Computed values

Ge<sub>2</sub>In<sub>2</sub>O<sub>5</sub> (P-3m1)
functional: rev-vdW-DF2
calculated bandgap energy: 0.3 eV

MnFe<sub>2</sub> (C2/m), biaxial ε<sub>∥</sub> = +1.5%, (001) plane
functional: SCAN
D(E) averaged from about 0.4 eV below to about 0.4 eV above E<sub>F</sub>: 0.813 states/eV per atom
max. atomic spin moment m<sub>s</sub>: 2.358 μB

Ag6InAu (P4/mmm)
functional: PET-OMAD-S (machine-learned potential)
polycrystalline shear modulus in the Voigt-Reuss-Hill approximation: 35.11 GPa
Young's modulus E in the Hill approximation: 95.38 GPa
single-crystal elastic constant C11: 145.8 GPa
single-crystal elastic constant C12: 94.85 GPa
single-crystal elastic constant C13: 96.05 GPa
single-crystal elastic constant C33: 143.2 GPa

Mn2CoNi2 (I4mm)
functional: AM05
remark: doubtful: it includes the strain energy of another functional's geometry
formation energy: 0.0 eV per atom